Simulation summary

tetragonal Hf5Fe4Ge in #123
functional: HSE06
average DOS within approximately ±0.2 eV of the Fermi level: 0.307 states/eV per atom